First-principles data

Formula, Symmetry, Case, Method, Remark, Result
hydroxylated (-111) surface of monoclinic HfO2 with 2.3 terminal OH/nm² and 2.3 bridging OH/nm², -, "band of the O-H stretch of hydrogen-bonded OH bonded to two Hf (one mode per cell) at the reacting site before the step O-H* + Ru(EtCp)(dmpd) → O-Ru(EtCp)* + Hdmpd (dmpd = 2,4-dimethylpentadienyl), 1.3 nm² supercell", PBEsol, not checked against measurements, IR band intensity per simulation cell (electric field along the surface normal) 47 km/mol
aqueous-phase scission of the Si-C linkage by F⁻ in the Si(CH3)(OH)2-CH3 cluster representing a low-κ organosilicate dielectric, -, "1 M etchant, 3 more waters treated explicitly, associative channel", ωB97M-V/SMD//B3LYP-D4, this method missed its lab check, "gas-phase electronic energy component of the Gibbs free energy of activation at 25 °C 11.1 kJ/mol; solvation part of ΔG_act (continuum model, T = 25 °C) 95.7 kJ/mol; ZPE contribution to ΔG‡ at 25 °C 2.2 kJ/mol; thermal enthalpy term in the activation free energy at 25 °C -3.4 kJ/mol; activation entropy term −TΔS‡ at 25 °C 61.1 kJ/mol"
bare Ru(0001) surface, -, "band of the C-C stretch of CH bonded to two C and Ru (mixed with the bend of CH bonded to two C and Ru; the highest in wavenumber of 4 such; 4 modes per cell) at the reacting site after the step RuCp2 → C10H9Ru* + H* (RuCp2 dissociates at a C-H bond of a ring), 1.0 nm² supercell", PBEsol, the product may have lower forms, average length of the stretching bonds 1.432 Å
hexagonal CSi, "P63mc, #186", "C interstitial at an a-type TED, 4H, Burgers vector b = 1/3⟨11-20⟩, dislocation line ∥ [0001], (1-100) glide plane, most stable core found, one defect every 10.1 Å along the dislocation", HSE06 on r2SCAN geometries, not checked against measurements, (-1/-2) transition level above the bulk valence band maximum for the defect in bulk material 2.72 eV
beta-N4Si3, "P63/m, #176", "substitutional Ag impurity at the Si site (AgSi), charge -2, spin 1/2, about Cs symmetry, nucleus: Ag with 4 N at 2.04 to 2.09 Å, part of the defect and with the most spin", DD-PBE0 on HSE06 geometries, "transition-metal guests' couplings missed their lab check; the orbital term is left out, and may be large", isotropic hyperfine coupling constant of ¹⁰⁷Ag 69.7 MHz; ¹⁰⁷Ag dipolar hyperfine coupling T (A∥ = a_iso + 2T) -32.3 MHz
amorphous In-Ga oxide (In:Ga = 1:5), -, "Ga atom (bonded to 4 O; 3.03 Å from the defect) at interstitial H (charge -1; as H on metal; nearest metals Ga at 1.6 Å, In at 2.3 Å, Ga at 3.0 Å, In at 3.1 Å and Ga at 3.2 Å)", r2SCAN, "not checked against measurements; a learned potential made the glass; usually not the lowest form at this charge; without the cell's charged background, about 0.2 eV higher per unit of positive charge; with the core hole its sign may differ", initial-state Ga 1s core-level binding energy shift relative to the Ga average in the defect-free film 0.17 eV; initial-state Ga 1s core-level shift (CLS) from the same atom's binding energy in the pristine structure -0.15 eV
ordered Hf0.5Zr0.5O2, "Pc, #7", "substitutional Ag impurity at the Hf site (AgHf), polar orthorhombic phase, Hf and Zr in alternate (001) planes, charge +1, spin 1, about C1 symmetry, nucleus: Ag with 5 O at 1.98 to 2.52 Å, part of the defect, 2.52 Å from the atom with the most spin", HSE06, "transition-metal guests' couplings missed their lab check; a lower, rearranged state exists; the orbital term is left out, and may be large", ¹⁰⁷Ag dipolar hyperfine coupling T (A∥ = a_iso + 2T) -2.81 MHz
reaction of [WO(OH)3(H2O)2] with C2H2O4 in water to give [WO(C2O4)(OH)(H2O)2] and 2 H2O, -, "ligand, in any protonation state: oxalate", r2SCAN-D4/SMD//B3LYP-D4 with no outer waters, "not checked against measurements, and ωB97M-V/SMD's mean absolute error on binding constants is 9.3 log units", common logarithm of the reaction equilibrium constant at 25 °C 9.5
monoclinic As2Se3, -, "substitutional Rh impurity at the As site (RhAs), 4e site, 3-fold Se coordination, ⟨d⟩ = 2.42 Å", HSE06, -, "d_min(Rh–Se), q = +2 2.38 Å; Rh dopant offset from the lattice site at q = +2 1.08 Å; d_min(Rh–Se), q = 0 2.35 Å; Rh dopant offset from the lattice site at q = 0 0.50 Å; d_min(Rh–Se), q = -1 2.45 Å; Rh dopant offset from the lattice site at q = -1 0.52 Å"
(110) facet of CuCl, -, "top Cu atom (originally bonded to 3 Cl) carrying 1 en (en = ethylenediamine), surface unit cell of 1.60 nm²", r2SCAN+rVV10, "the whole slab distorted, so it may not be the real surface", Bader partial charge on the copper atom 0.63 e; net Bader charge of all ligands 0.26 e; Δz of the Cu atom (positive outward) 0.51 Å; minimum Cu-surface bond length 2.26 Å; number of bonds still linking the Cu atom to the surface 1
otherwise H-covered Ge(110), -, "reaction GeCl3* + H* → GeCl2* + HCl(g) (elimination from an adsorbed fragment; the group's Cl leaves with the other site's H) at two bonded surface atoms (Ge-GeCl3 and Ge-H), 1.36 nm² cell", RPBE//r2SCAN+rVV10, not checked against measurements, "overall reaction energy, products separated 1.38 eV; reaction energy with products still adsorbed 1.45 eV; energy cost of desorbing the gaseous product from the surface -0.07 eV"
"(OH + H)/AlN(10-10) at full coverage (one OH atop each surface Al, one H atop each surface N)", -, "band of the bend of OH bonded to Al and Hf (the lower in wavenumber of 2 such; one mode per cell) at the reacting site after the step O-H* + HfCl4 → O-HfCl3* + HCl, 0.9 nm² supercell", HSE06-D3(BJ), "the product may have lower forms; less sure, as it couples to atoms that were held", harmonic frequency 666 cm^-1
tetragonal rutile O2Sn, -, "substitutional Ru impurity at the Sn site (RuSn), charge +1, spin 3/2, about D2h symmetry, nucleus: O with 1 Ru at 1.95 Å and 2 Sn at 2.11 to 2.13 Å, 1.95 Å from the atom with the most spin, mean of 4 alike", HSE06, -, spin-up minus spin-down p occupation in the atom's PAW sphere 0.090 electrons
"dissociation of adsorbed Al(CH3)3I into adsorbed Al(CH3)3 and I on the C-covered, Al-terminated Al3Ta(110) surface (8.6 C nm⁻²)", -, 1.4 nm² surface supercell, optB88-vdW//rev-vdW-DF2, the same calculation in rev-vdW-DF2 missed its lab check on clean surfaces' barriers; the layer has a lower arrangement that the search missed; the surface itself rearranges; counts from the reactant's rearranged layer; may include a further rebuilding of the surface; the saddle is mainly another motion than the bond's breaking; the clean surface's value is doubtful, "TS energy shift, covered minus clean surface, gas-referenced -0.85 eV"
Zn replacing Al near the interface of an amorphous Al2O3 layer on amorphous InGaZn4O7, -, "5.1 Å into the amorphous Al2O3 from interface 2, at a site bonded to 5 O, Fermi level at the VBM of amorphous InGaZn4O7, against hcp Zn and fcc Al", HISS, one site in one model; a hybrid's energy for a metal is a doubtful reference; not checked against measurements, E^f (q = 0) 6.28 eV; E^f (q = -1) 7.66 eV
amorphous In-Ga-Zn oxide (In:Ga:Zn = 4:1:1), -, "O atom (of a hydroxyl; neighbours In at 2.14 Å (which has 5 O), Zn at 2.21 Å (4 O), In at 2.27 Å (6 O); H at 0.984 Å; 0.98 Å from the defect) at interstitial H (charge -1; as a hydroxyl; nearest metals In at 2.4 Å, Ga at 2.5 Å, In at 2.5 Å, In at 2.6 Å and Zn at 2.7 Å)", HSE06 ΔSCF on r2SCAN geometries, "a learned potential made the glass; it may ionize in a larger cell; metals trap two of the electrons, and in HSE06 such forms are almost never as stable as charge +1; includes a lasting rearrangement of the glass; without the cell's charged background, about 0.2 eV higher per unit of positive charge", ΔEB(O 1s) with respect to the pristine-film O average 1.94 eV
amorphous InGaZnO4 network, -, "reaction In-O + H2 → In-H + H-O of one molecule with one In-O bond, one typical bond of length 2.18 Å, attacked In linked to 5 O, leaving O linked to 1 Ga, 1 Zn and 1 In making 114° and 126° with the bond", PBE0-D3(BJ) on r2SCAN+rVV10 geometries, not checked against measurements; a learned potential made the glass; the search is unsure in glasses with a metal, energy of the pre-reaction complex relative to the gas-phase molecule and the bare glass 1.09 eV
HCl-mediated splitting of the Hf–O bond in the Hf(OSiH3)2(OH)-OSiH3 cluster model of hafnium silicate in aqueous media, -, "3 more waters included explicitly, 1 mol dm⁻³ etchant with its components already associated, metal first takes up the new ligand", PBE0-D3(BJ)/SMD//B3LYP-D4, "this method missed its lab check; includes the metal's uptake of water; the metal may hold too few waters; forms with a further bridge, which can be much lower, were left out", "Gibbs free energy of the reactant complex relative to the separated reactants at 25 °C -69.9 kJ/mol; Gibbs free energy change at 25 °C from the separated reactants to transition state 1 (Hf-Cl bond-forming step) -18.5 kJ/mol; free-energy difference at 25 °C (first intermediate, with the bond intact and a non-water entering group attached to the metal, minus separated reactants) -66.8 kJ/mol; ΔG(separated reactants → TS2) at 25 °C with 2 H transfers in TS2 -28.6 kJ/mol; G_rel of intermediate 2 after coordination of a new non-water ligand to the metal and before bond cleavage (25 °C, reference: separated reactants) -31.1 kJ/mol; Gibbs free energy of TS3 (Hf-O bond cleavage) relative to the separated reactants at 25 °C 4.5 kJ/mol"
amorphous oxide with a metal composition of In:Ga:Zn = 3:1:1, -, "O atom (bonded to 1 In, 1 Ga and 1 Zn; 2.87 Å from the defect) at an O vacancy holding one H (charge +1; as H on metal; the missing O was bonded to 3 In; nearest metals In at 2.0 Å, In at 2.1 Å, In at 2.3 Å, Zn at 2.8 Å and Ga at 3.3 Å)", LAK on r2SCAN geometries, "such values missed their lab check; a learned potential made the glass; includes a lasting rearrangement of the glass; the sign means little, as η is near 1", electric quadrupole coupling constant C_Q of the O-17 nucleus -4.59 MHz
gaseous W(SiMe3)F5, -, name: pentafluoro(trimethylsilyl)tungsten, G0W0@ωB97X-D3(BJ)//ωB97X-D3(BJ), not checked against measurements, "ionization energy of occupied level 7, counted from the highest, degenerate levels grouped 14.4 eV; ionization energy of occupied level 8, counted from the highest, degenerate levels grouped 14.7 eV; ionization energy of occupied level 9, counted from the highest, degenerate levels grouped 14.9 eV; ionization energy of occupied level 10, counted from the highest, degenerate levels grouped 14.9 eV; ionization energy of occupied level 11, counted from the highest, degenerate levels grouped 15.2 eV; ionization energy of occupied level 12, counted from the highest, degenerate levels grouped 15.5 eV"
amorphous gallium-zinc oxide (1:1 Ga:Zn), -, "O atom (of a hydroxyl; neighbours Ga at 1.91 Å (which has 4 O), Zn at 2.03 Å (4 O), Zn at 2.12 Å (4 O); H at 1.027 Å; 1.03 Å from the defect) at interstitial H (charge -1; as a hydroxyl; nearest metals Zn at 2.5 Å, Ga at 2.5 Å, Zn at 2.5 Å, Ga at 2.6 Å and Ga at 3.0 Å)", HSE06 on r2SCAN geometries, such values missed their lab check; a learned potential made the glass; metals trap two of the electrons; includes a lasting rearrangement of the glass, electric quadrupole coupling constant C_Q of the O-17 nucleus -3.83 MHz; quadrupole asymmetry parameter η 0.36
"aqueous conversion of [Ce(SO4)(H2O)7]²⁺ (tricapped trigonal prismatic, singlet, ligand bound by 2 sulfuryl O) to [Ce(SO4)(H2O)6]²⁺ (dodecahedral, singlet, ligand bound by 2 sulfuryl O)", -, "balanced by liquid water; ligand, in any protonation state: sulfate", ωB97M-V/SMD//B3LYP-D4 with no outer waters, not checked against measurements, ΔG° at 25 °C 8.6 kJ/mol
BN, F-43m, "C on N's site next to S on N's site, charge +1, spin 1/2, about Cs symmetry, nucleus: N with 4 B at 1.53 to 1.59 Å, 2.57 Å from the atom with the most spin, mean of 2 alike", r2SCAN on HSE06 geometries, "the sign means little, as η is near 1", e²Qq/h (¹⁴N) 0.49 MHz
the aqueous equilibrium [Ru(HSO4)(H2O)5]⁺ ⇌ [Ru(SO4)(H2O)5] + H⁺, -, "ligand, in any protonation state: sulfate", ωB97M-V/SMD//B3LYP-D4 with 12 explicit outer waters, this method missed its lab check; the method's mean absolute error on like measurements is 1.6 log units, −log Ka at 25 °C -0.5; standard molar Gibbs energy of reaction at 25 °C -2.8 kJ/mol
"Rh(acac)(CO)2* = Rh(acac)(CO)* + CO* on Al-covered Rh(211), 5.6 Al per nm²", -, "1.78 nm² cell, acac: acetylacetonate", optB88-vdW//rev-vdW-DF2, the same calculation in rev-vdW-DF2 missed its lab check on clean surfaces' barriers; the clean surface's value is doubtful; it binds differently on the clean surface, "TS energy shift, covered minus clean surface, gas-referenced -1.33 eV"
hexagonal B2Hf, "P6/mmm, #191", substitutional Si impurity at the B site (SiB), r2SCAN, not checked against measurements; may not be converged with the cell's size, heat of solution of silicon (references: bulk Si and bulk B) 2.82 eV
Co(CO)2(NO) adsorbed on the Co/Si-terminated CoSi2(110) surface, -, -, rev-vdW-DF2, -, longest intra-adsorbate C-O bond length 1.17 Å; Co–N bond distance in the adsorbate 1.82 Å; N–O bond distance in the adsorbate 1.39 Å
otherwise clean GaN(10-10) surface, -, "reaction H2O(g) + CH3* → OH* + CH4(g) (exchange with a surface group; the molecule's H atom bonds to the surface group's C atom, and the rest of the molecule stays on the surface) at a surface Ga atom, neighbouring N atom carrying H, lateral cell area 1.32 nm²", r2SCAN+rVV10, not checked against measurements, reaction energy from separated reactants to separated products -0.85 eV
gaseous MoCl3(OEt), -, name: trichloro(ethoxo)molybdenum, G0W0@ωB97X-D3(BJ)//ωB97X-D3(BJ), not checked against measurements, "ionization energy of occupied level 13, counted from the highest, degenerate levels grouped 13.4 eV; ionization energy of occupied level 14, counted from the highest, degenerate levels grouped 13.5 eV; ionization energy of occupied level 15, counted from the highest, degenerate levels grouped 14.5 eV; ionization energy of occupied level 16, counted from the highest, degenerate levels grouped 15.8 eV; ionization energy of occupied level 17, counted from the highest, degenerate levels grouped 16.8 eV; ionization energy of occupied level 18, counted from the highest, degenerate levels grouped 17.2 eV"
the aqueous cleavage of the Ge-H bond of GeH(SiH3)2-H (a cluster model of SiGe) by OH⁻ with N(CH3)4⁺, -, "3 further explicit waters, etchant at 1 mol/L, its parts already together, direct path with no adduct", LC-ωPBE-D3(BJ)/SMD//B3LYP-D4, "this method missed its lab check; rough, as its top isn't a saddle; ωB97M-V's barriers for Ge and SiGe are far above those from measured etch rates", "effective activation Gibbs energy at 25 °C (maximum rise above the lowest preceding minimum, reactants included) 130.9 kJ/mol; log10 of the Eyring rate constant per bond (s⁻¹) at 25 °C and 1 M preassociated etchant -10.1"
amorphous oxide with a metal composition of In:Ga:Zn = 5:1:6, -, "Zn atom (bonded to 4 O; to 5 O without the defect; 2.68 Å from the defect) at an O vacancy with one H 2.7 Å away (charge -1; as H on metal; the missing O was bonded to 2 In and 2 Zn; the metals nearest to the vacant site are In at 1.7 Å, Zn at 1.9 Å, In at 2.0 Å, Zn at 2.7 Å and Ga at 3.6 Å)", r2SCAN, "such values missed their lab check; a learned potential made the glass; it may ionize in a larger cell; metals trap two of the electrons, and in HSE06 such forms are almost never as stable as charge +1", ⁶⁷Zn C_Q -18.7 MHz; quadrupole asymmetry parameter η 0.37
"SiO2(101) (α-cristobalite, 4.9 single silanols/nm²)", -, "band of the symmetric C-H stretch of CH3 bonded to Si (3 modes per cell) at the reacting site before the step O-SiMe3* + AlMe2(OiPr) → O-AlMe(OiPr)* + SiMe4 (earlier: SiMe3(NMe2) binds at O-H and loses NMe2 as HNMe2), 1.6 nm² supercell", rev-vdW-DF2, such values missed their lab check in r2SCAN+rVV10, harmonic vibrational frequency (intensity-weighted average) 2931 cm^-1